Calculated properties

Within r2SCAN, the point defect Zn_Ni in nickel trialuminide (NiAl3) (space group Pmmm, No. 47) (1/8 substitution) is found to have a DOS within ~0.4 eV of EF of 0.368 states/eV per atom.
Within r2SCAN, PdSbSe (space group P213) is found to have a DOS within ~0.4 eV of EF of 0.398 states/eV per atom.
The (100) face of BaN3V (space group Cmcm, No. 63) (4.2 Å thick layer) was studied in MS0 (remark: doubtful: it includes the strain energy of another functional's geometry), where its γ_surf equals 1.29 J m-2.
Within r²SCAN+D3(BJ), a neutral Ag vacancy (site 3 of 3) in La4Pd2Ag5 (space group P-1) (33-atom cell) is found to have a DOS within ~0.4 eV of EF of 0.669 states/eV per atom.
Within r2SCAN, the point defect Cu_i× in CdNa2Se4Si (space group I-42m, No. 121) (pure-element reservoirs, 32-atom supercell) is found to have an E_f of 2.20 eV.
BrCsFI (space group I4/mmm, No. 139) was studied in LDA, where its energy relative to the composition-weighted average of CsI2F and CsBr2F in their P4/mmm forms equals -9.659 meV atom⁻¹.
Within LDA, the (11-20) surface of MgZn2N2 (space group P-3m1) (9.9 Å film) is found to have an ionisation energy of 4.70 eV.
Within r2SCAN, the (100) face of Ni8P (space group I4/mmm, No. 139) (10.9 Å thick layer) (remark: doubtful) is found to have a γ_surf of 2.39 J m-2.